First-principles data

DFT-LDA gives Au3Y2Ca2 [R-3m] a formation energy from the elements of -0.7 eV/atom.
PET-MAD-S 1.6 (machine-learned potential) gives Tl2MgSiSe4 [I-42m] (remark: without LO-TO splitting) a highest-frequency Γ mode without LO–TO splitting of 406 cm⁻¹.
r2SCAN meta-GGA gives IrFe7 [I4/mmm] a formation energy from the elements of -0.1 eV/atom.
r2SCAN meta-GGA predicts that MoPd5 [P-62m] has an average volume per atom of 15 Å^3/atom.
DFT (PBEsol) predicts that Cu2W5Ti [P-4m2] has an average volume per atom of 15 Å^3/atom.
r2SCAN meta-GGA predicts that RhNaS2(10-10) surface [P-3m1] (9.3 Å film) has an electron affinity χ of 4.6 eV.
HSE06 hybrid DFT predicts that the (10-10) surface of Pd6Cu2Ge [P-62m] (6.3 Å film) has a theoretical energy band gap of 0.0 eV.
vdW-DF-cx gives a (110) film of Y3Pt2Ni (about 12 Å thick ({110} on the underlying cubic axes)) a work function φ of 2.8 eV.
rev-vdW-DF2 predicts that WNbS3Se [Pm] has an electronic density of states near the Fermi level (within about 0.2 eV) of 0.444 states/eV per atom.
r2SCAN meta-GGA predicts that NbTaN [P-3m1] has an average volume per atom of 14 Å^3/atom.
optB88-vdW gives Nb3AsTe3 [P63/m] an electronic density of states near the Fermi level (within about 0.4 eV) of 0.451 states/eV per atom.
SevenNet-l3i5 (machine-learned potential) predicts that LaFeAl4 [Pmma] has a wavenumber of the lowest-lying optical phonon at the Brillouin zone centre (negative if imaginary) of 75.38 cm⁻¹.
r2SCAN meta-GGA predicts that CuPt3Sc3Ge2 [P-62m] has a formation energy from the elements of -1.1 eV/atom.
r2SCAN meta-GGA predicts that RuFeCa2Ba4Se12 [C2/m] (remark: doubtful: it includes the strain energy of another functional's geometry) has a formation energy from the elements of -1.3 eV/atom.
r²SCAN+rVV10 gives SnZnO3 [R32] a formation energy from the elements of -1.8 eV/atom.
r2SCAN meta-GGA predicts that an arsenic dopant on a phosphorus site in ScBa2P2 [C2/c] (1 in 12) has a unit-cell parameter a of 9.693 angstrom, a cell length b of 13.09 angstrom, a unit cell dimension c of 6.588 angstrom, an average of the 2 shortest interatomic distances from the doping site of 2.677 angstrom and a relative change in mean atomic volume of 0.551 %.
GW (G0W0 from HSE06) predicts that a germanium dopant on an aluminum site in normal spinel Al2MgO4 (1 in 16) has a theoretical widest band gap in the vicinity of the Fermi level of 4.446 eV and a theoretical energy gap between occupied and unoccupied states of 2.473 eV.
BLYP predicts that Au2SeSO8 [P-4] (remark: doubtful: the average over energy may be far from the value at the Fermi level itself, and can even change the other way) has an electronic density of states near the Fermi level (within about 0.4 eV) of 0.435 states/eV per atom.
DFT (PBEsol) predicts that a neutral vacant strontium site (7-fold site) in In2Sr8P [P-1] (33-atom cell) has an electronic density of states near the Fermi level (within about 0.4 eV) of 0.930 states/eV per atom.
DFT-LDA gives a two-dimensional crystal of TiGeTe4 [Cmc2_1] (1 layer) a valence band maximum below the vacuum level of 4.8 eV.
r2SCAN meta-GGA predicts that a lead dopant on a silver site in TiMnAgS4 [Imma] (1 in 4) (remark: doubtful: it includes the strain energy of another functional's geometry) has a ΔE_sub of -0.1 eV.
DFT (PBEsol) gives RbCsH2Br4 [I422] an average volume per atom of 32 Å^3/atom.
r2SCAN meta-GGA predicts that Ni5Si2(010) surface [Cccm] (11.0 Å film) has a work function φ of 4.5 eV.
GW (G0W0 from r²SCAN) gives HfCaS3 [Pnma] a theoretical lowest direct band-gap energy E_dir of 2.524 eV.
PET-MAD-S 1.6 (machine-learned potential) gives Si5Ge4Sn [C2] a Hill shear modulus of 45.34 GPa, a polycrystalline Young's modulus (Hill) of 112.7 GPa, a Poisson's ratio (Voigt–Reuss–Hill average) of 0.243 and a calculated Vickers hardness (empirical relation) of 6.846 GPa.
r²SCAN+rVV10 predicts that Te substituting for Se (site 1 of 3) in Zn7S4Se3 [R3m] (1 in 9) has a ΔE_sub of 0.9 eV.
r2SCAN meta-GGA gives Mn substituting for Cd in Cu2CdSnTe4 [I-42m] (1 in 4) a unit-cell parameter a of 6.239 angstrom, a unit cell dimension c of 12.34 angstrom, an average of the 4 shortest interatomic distances from the doping site of 2.751 angstrom and a relative change in mean atomic volume of -0.729 %.
DFT (PBEsol) predicts that a rhodium dopant on a copper site in 3R delafossite CuYO2 (1 in 7) has a net magnetic moment of the simulation cell (spin only) of 2 μB and a largest atomic spin magnetic moment of 1.222 μB.
r2SCAN meta-GGA gives a neutral vacant carbon site in Si3CSn2 [Cm] (36-atom cell) a max. displacement of host atoms of 0.899 angstrom.
r2SCAN meta-GGA predicts that Cd6Mg4Se3STe6 [C2] has an average volume per atom of 32 Å^3/atom.
r2SCAN meta-GGA predicts that Ni2CuSb [Fm-3m] has an electronic density of states near the Fermi level (within about 0.2 eV) of 0.471 states/eV per atom and a Fermi-surface average of v_F of 6.715 10⁵ m/s.
r2SCAN meta-GGA gives an indium dopant on a tin site (next to 2 Ge and 2 Si) in SnGe4Si [P1] (1 in 4) a unit-cell parameter a of 4.069 angstrom, a cell length b of 7.102 angstrom, a unit cell dimension c of 10.82 angstrom, an average of the 4 shortest interatomic distances from the doping site of 2.578 angstrom and a relative change in mean atomic volume of -0.061 %.